Calculations on Au2 Rh2 Sc3 in #139 with DFT-r2SCAN yield a shear modulus of 37 GPa and a Young's modulus of 101 GPa.

With DFT-r2SCAN, we obtain for Zr2(CN2)N2 in P-3m1 a density of 4.73 g/cm³, an energy above competing phases of -75 meV/atom and a cohesive energy of 6.73 eV/atom.

Calculations on Be2 Cu1 Ga1 Hg2 Te6 in #4 with r2SCAN+rVV10 yield a shear modulus of 25 GPa and a Young's modulus of 64 GPa.

Calculations on Cs1 Cu1 Mo3 O10 in #62 with r2SCAN+U yield a shear modulus of 18 GPa and a Young's modulus of 49 GPa.